DFT results

Within DD-r²SCANH with spin-orbit coupling, orthorhombic GeS2 (Fdd2, No. 43) is found to have a calculated band gap of 4.17 eV. Measurements on GeS2 (phase not stated) find a band gap of 3.4 eV. orthorhombic CuGaI4 (Pban, No. 50) was studied in vdW-DF-cx, where its magnetic moment equals 0.00 μB/atom. orthorhombic Mo3NiB3 (Cmcm, No. 63) was studied in r²SCAN+rVV10, where its highest plasma frequency of any direction equals 3.97 eV and its ratio of the highest to the lowest plasma frequency equals 1.13. cubic GaCl (Fm-3m, No. 225) was studied in vdW-DF3-opt2, where its calculated least direct gap equals 1.58 eV. NbSbO4 (Pna21) was studied in r²SCAN with independent particles and HSE06's gap, where absorption reaches 1 per μm (remark: by direct transitions alone, 0.10 eV above the indirect gap), where its photon energy at which absorption reaches 1 per μm equals 3.82 eV. trigonal BaPaNi2P2 (P-3m1, No. 164) was studied in DFT (r2SCAN), where its formation energy equals -1.08 eV/atom. B2 RhBe was studied in DFT (r2SCAN), where its resistivity at 300 K of a square wire 8 nm wide in r2SCAN equals 12.2 μΩ cm. Within DFT (r2SCAN), cubic TiCo2Be (Fm-3m, No. 225) is found to have a formation energy of -0.35 eV/atom. orthorhombic Li2In (Cmcm, No. 63) was studied in DFT (r2SCAN), where its calculated band gap equals 0.00 eV. Within G0W0 from r²SCAN (with r²SCAN's spin-orbit coupling added), anti-K2NiF4-type Ca4Sb2O is found to have a calculated least direct gap by G0W0 with spin-orbit coupling of 2.20 eV and a calculated excess of the least direct gap over the band gap by G0W0 with spin-orbit coupling of 0.24 eV. Within r²SCAN+rVV10, orthorhombic NaLiI2 (Pmc2_1, No. 26) is found to have a largest coupling of a longitudinal thickness vibration of 10.6 %, a largest longitudinal piezoelectric stress coefficient of 0.29 C/m², a largest transverse coefficient e31,f of a clamped film of 0.39 C/m², a largest harvesting figure e31,f²/ε of 3.4 GPa and a hydrostatic piezoelectric coefficient of 1.2 pC/N. trigonal LiScCdP2 (P3m1, No. 156) was studied in HSE06 with spin-orbit coupling, where its excess of the least direct gap over the band gap by HSE06 with spin-orbit coupling equals 0.77 eV and its narrowing of HSE06's band gap by spin-orbit coupling equals 0.02 eV. Within DFT-PBE, orthorhombic IrGa3 (Pnma, No. 62) is found to have a density of 9.97 g/cm³, an energy above competing phases of -4 meV/atom, a cohesive energy of 4.16 eV/atom and a states at Fermi level of 0.31 per eV per atom. Within hybrid DFT (HSE06), monoclinic ScAsP4 (P2_1/m, No. 11) is found to have a calculated least direct gap of 1.04 eV and a density of 3.53 g/cm³. orthorhombic LiSr2NiN2 (Pmmm, No. 47) was studied in hybrid DFT (HSE06), where its magnetic moment equals 0.00 μB/atom. tetragonal LaIrSi (I4_1md, No. 109) was studied in DFT (r2SCAN), where its density equals 9.13 g/cm³, its energy above competing phases equals 72 meV/atom, its cohesive energy equals 6.27 eV/atom and its states at Fermi level equals 0.42 per eV per atom.